{"compound": "Mg5PdPb", "space_group": "P4/mmm", "method": "r²SCAN", "Mg–Pd nearest-neighbor distance [Å]": 2.71, "NN Mg–Mg separation [Å]": 2.90, "Mg–Pb nearest-neighbor distance [Å]": 3.15}
{"compound": "Sr2F5", "space_group": "Ibam", "method": "r²SCAN", "NN F–F separation [Å]": 2.34, "Sr–F nearest-neighbor distance [Å]": 2.46}
{"compound": "Y7Au2S2", "space_group": "Imm2", "method": "r²SCAN", "Y–S nearest-neighbor distance [Å]": 2.85, "Y–Au nearest-neighbor distance [Å]": 2.88}
{"compound": "BiAlS2", "space_group": "P2/c", "method": "r²SCAN", "Al–S nearest-neighbor distance [Å]": 2.40, "Bi–S nearest-neighbor distance [Å]": 2.80}
{"compound": "TmCu2Si2", "space_group": "I4/mmm", "method": "r²SCAN", "NN Si–Si separation [Å]": 2.32, "Cu–Si nearest-neighbor distance [Å]": 2.36, "Tm–Si nearest-neighbor distance [Å]": 3.00}
{"compound": "CaO", "space_group": "Pm-3m", "method": "r²SCAN", "Ca–O nearest-neighbor distance [Å]": 2.51}
{"compound": "Sc3MgGa", "space_group": "Cmcm", "method": "r²SCAN", "Sc–Ga nearest-neighbor distance [Å]": 2.95, "Sc–Mg nearest-neighbor distance [Å]": 2.98}
{"compound": "ScRh2Ga3", "space_group": "Cmcm", "method": "r²SCAN", "Rh–Ga nearest-neighbor distance [Å]": 2.47, "Sc–Ga nearest-neighbor distance [Å]": 2.90}
{"compound": "Ta3Nb6W", "space_group": "P21/m", "method": "r²SCAN", "Nb–W nearest-neighbor distance [Å]": 2.78, "NN Nb–Nb separation [Å]": 2.81, "Ta–Nb nearest-neighbor distance [Å]": 2.83}
{"compound": "Hf2CuZn3", "space_group": "Pmm2", "method": "r²SCAN", "Cu–Zn nearest-neighbor distance [Å]": 2.44, "NN Zn–Zn separation [Å]": 2.45, "Hf–Cu nearest-neighbor distance [Å]": 2.85, "Hf–Zn nearest-neighbor distance [Å]": 2.85}
{"compound": "YBi2ScO6", "space_group": "R3", "method": "r²SCAN", "Sc–O nearest-neighbor distance [Å]": 2.08, "Y–O nearest-neighbor distance [Å]": 2.19, "Bi–O nearest-neighbor distance [Å]": 2.23}
{"compound": "YCu2AlGe", "space_group": "I4mm", "method": "r²SCAN", "Cu–Al nearest-neighbor distance [Å]": 2.41, "Cu–Ge nearest-neighbor distance [Å]": 2.43, "Y–Ge nearest-neighbor distance [Å]": 3.11}
{"compound": "ScCmO3", "space_group": "Pnma", "method": "r²SCAN", "Sc–O nearest-neighbor distance [Å]": 2.09, "closest curium–oxygen separation [Å]": 2.31}
{"compound": "Sc2RhGa2", "space_group": "C2/m", "method": "r²SCAN", "Rh–Ga nearest-neighbor distance [Å]": 2.44, "NN Ga–Ga separation [Å]": 2.55, "Sc–Rh nearest-neighbor distance [Å]": 2.81, "Sc–Ga nearest-neighbor distance [Å]": 2.83}
{"compound": "SrGa2I8", "space_group": "C2/m", "method": "r2SCAN+rVV10", "Ga–I nearest-neighbor distance [Å]": 2.53, "Sr–I nearest-neighbor distance [Å]": 3.25}
{"compound": "Ca2OBrF", "space_group": "C2/m", "method": "r²SCAN", "Ca–O nearest-neighbor distance [Å]": 2.12, "Ca–F nearest-neighbor distance [Å]": 2.29, "Ca–Br nearest-neighbor distance [Å]": 3.06}
{"compound": "Nb2Co2InBi", "space_group": "I-42d", "method": "r²SCAN", "Nb–Co nearest-neighbor distance [Å]": 2.56, "Co–Bi nearest-neighbor distance [Å]": 2.59, "Co–In nearest-neighbor distance [Å]": 2.60}
{"compound": "MgCo3Si7", "space_group": "R-3c", "method": "r²SCAN", "Co–Si nearest-neighbor distance [Å]": 2.30, "Mg–Co nearest-neighbor distance [Å]": 2.89}
{"compound": "CuPd2Se2", "space_group": "Ibam", "method": "r²SCAN", "NN Cu–Cu separation [Å]": 2.45, "Cu–Se nearest-neighbor distance [Å]": 2.49, "Pd–Se nearest-neighbor distance [Å]": 2.51}
{"compound": "C5H8N2O2", "space_group": "Pnma", "method": "r2SCAN+rVV10", "H–O nearest-neighbor distance [Å]": 0.98, "H–N nearest-neighbor distance [Å]": 1.04, "C–H nearest-neighbor distance [Å]": 1.08, "C–O nearest-neighbor distance [Å]": 1.26, "C–N nearest-neighbor distance [Å]": 1.31}
{"compound": "Ti5Ru4Rh", "space_group": "P4/mmm", "method": "r²SCAN", "Ti–Ru nearest-neighbor distance [Å]": 2.63, "Ti–Rh nearest-neighbor distance [Å]": 2.68}
{"compound": "Y2Au", "space_group": "Pnma", "method": "r²SCAN", "Y–Au nearest-neighbor distance [Å]": 2.88}
{"compound": "BaRhIn3", "space_group": "Cmmm", "method": "r²SCAN", "Rh–In nearest-neighbor distance [Å]": 2.61, "Ba–Rh nearest-neighbor distance [Å]": 3.47}
{"compound": "MgNiPd14", "space_group": "Amm2", "method": "r²SCAN", "Ni–Pd nearest-neighbor distance [Å]": 2.66, "Mg–Pd nearest-neighbor distance [Å]": 2.69, "NN Pd–Pd separation [Å]": 2.72}
{"compound": "Na3Ga2RhO6", "space_group": "C2/m", "method": "r²SCAN", "Ga–O nearest-neighbor distance [Å]": 2.02, "Rh–O nearest-neighbor distance [Å]": 2.07, "Na–O nearest-neighbor distance [Å]": 2.32}
{"compound": "Tl3Zn2CrF9", "space_group": "C2/m", "method": "r2SCAN+U", "Zn–F nearest-neighbor distance [Å]": 1.99, "Cr–F nearest-neighbor distance [Å]": 2.01, "Tl–F nearest-neighbor distance [Å]": 2.82}
{"compound": "NbCuGe", "space_group": "Pnma", "method": "r²SCAN", "Cu–Ge nearest-neighbor distance [Å]": 2.39, "Nb–Ge nearest-neighbor distance [Å]": 2.69}
{"compound": "SrLa4Cr5O15", "space_group": "C2/m", "method": "r2SCAN+U", "Cr–O nearest-neighbor distance [Å]": 1.92, "La–O nearest-neighbor distance [Å]": 2.67, "Sr–O nearest-neighbor distance [Å]": 2.74}
{"compound": "Sc3CoGa", "space_group": "Fmmm", "method": "r²SCAN", "NN Ga–Ga separation [Å]": 2.38, "Sc–Co nearest-neighbor distance [Å]": 2.65}
{"compound": "ThMgSn", "space_group": "I4/mmm", "method": "r²SCAN", "Mg–Sn nearest-neighbor distance [Å]": 3.07, "Th–Sn nearest-neighbor distance [Å]": 3.24}
{"compound": "SrBi2Cu2O4Te2", "space_group": "I4/mmm", "method": "r2SCAN+rVV10", "Bi–O nearest-neighbor distance [Å]": 2.18, "Sr–O nearest-neighbor distance [Å]": 2.55, "Cu–Te nearest-neighbor distance [Å]": 2.59}
{"compound": "CaSn2Bi", "space_group": "P4/mmm", "method": "r2SCAN+rVV10", "Ca–Bi nearest-neighbor distance [Å]": 3.31, "NN Sn–Sn separation [Å]": 3.31}